First-principles data

r²SCAN run on Ti4CuGaC2 (space group #187) finished: ⟨ε_2^inter⟩ (800–2500 nm) = 33
HSE06 run on Sr4P2Te (space group #227) finished: computed minimum direct band gap = 2.09 eV, computed SOC-corrected band gap = 2.08 eV, computed minimum direct band gap with spin-orbit coupling = 2.08 eV
r²SCAN run on Sc2Pd5Au5 (space group #12) finished: bulk modulus B_0 = 155 GPa
r²SCAN+U run on PbCuVO4(OH) (space group Pnma) finished: magnitude of e²qQ/h at the H site = 0.227 MHz, highest H NQR frequency = 0.171 MHz